Simulation summary

Compound  Symmetry  Case  measured  Functional  Remark  Effective mass of electrons [mₑ]
double perovskite cesium sodium scandium chloride  No. 225  -  -  r2SCAN  doubtful  2.94
Si2GeO6  C222  -  -  GLLB-SC  -  0.61
Zn4HfSnO8  P2/m  -  -  PBE  -  0.24
RbCl (rubidium chloride)  No. 221  -0.5% biaxial strain in the (110) plane  unstrained RbCl (Fm-3m): electron mass 1 m_e (polaron mass, low magnetic field, approximate, cyclotron resonance)  PBEsol+SOC  -  0.36
GaAlB₂N₄  No. 8  -  -  r2SCAN  -  0.62
ScGe₂SbTe₅  No. 156  -  -  rev-vdW-DF2  doubtful  0.26
Ge₂HfSnO₆  No. 123  -  -  r²SCAN+rVV10  -  0.30
Ga₃Al₂BN₆  No. 156  on the lattice of Sc3Al2BN6  -  PBE  -  0.18
MgZnSn2O6  R3  +0.75% biaxial strain in the (0001) plane  -  PBE  -  0.23
Zn2SnGeO6  R3  -  -  PBEsol+D3(BJ)  -  0.20
NbVO₅  No. 8  -0.8% biaxial strain in the (001) plane  -  PBEsol  -  1.30
cubic perovskite barium titanium oxide  -  -  BaTiO3 (P4mm): electron mass 6.5 m_e  WC  -  0.56
Na₄FeO₃  No. 9  -1% uniaxial strain along [001]  -  r2SCAN  -  0.48
MgZnAl4O8  F-43m  +0.75% biaxial strain in the (111) plane  -  PBEsol  -  0.35
CdMnSeTe  No. 160  +2% uniaxial strain along [0001]  -  PBE+U  not the ground state  0.08
Sc₃GaO₆  No. 146  -3% biaxial strain in the (11-20) plane  -  PBEsol  -  1.80
Sr₃Hf₂SnO₉  No. 164  +1.6% biaxial strain in the (0001) plane  -  PBEsol  -  0.39
Bi₂Te₃ (bismuth(III) telluride)  -  2D sheet  -  PBE  -  0.11
AsB₃O₆  No. 5  +1% uniaxial strain along [001]  -  r2SCAN  -  1.28
Ba₃TiO₅  No. 140  -1% biaxial strain in the (110) plane  -  vdW-DF2  doubtful  1.13
3R-MoSe2  R3m  +1.5% biaxial strain in the (0001) plane  MoSe2 (P63/mmc): electron mass 0.8 m_e (monolayer)  LDA (VWN)  -  0.62
Al₃P₂As  No. 156  -  -  PBE  -  0.32
NaBiSSe  No. 109  -1.5% biaxial strain in the (110) plane  -  PBE  doubtful: the k-points may have missed a band edge, or a crossing of bands  0.13
CsAgCl₂  No. 164  -  -  PW91  -  0.36